Simulation summary

- gallium nitride, S replacing N paired with a vacant Ga site (S$_\text{N}$–Va$_\text{Ga}$), q = -1, S = 1/2, approximately C1 symmetry: HSE06 total spin population on the Ga atoms -0.01 electrons, total spin population on the N atoms 0.98 electrons, total spin population on the S atoms 0.02 electrons
- monoclinic Ga2O3, technetium replacing gallium, charge state +2, S = 1, Ga site with 6 O neighbors at 2.00 Å on average, approximate C1 symmetry: DD-PBE0 on HSE06 geometries total spin population on the Ga atoms 0.05 electrons, total spin population on the O atoms 0.35 electrons, total spin population on the Tc atoms 1.60 electrons